Rh hopping between interstitial positions in tetragonal LaRh₂Zn₂B in P4/mmm (path: the easiest) was studied in r²SCAN on a learned potential's paths, where its migration energy barrier equals 0.93 eV.